DFT-r2SCAN predicts that In5Mg4Ca in P4/m has a formation enthalpy of -0.23 eV atom⁻¹.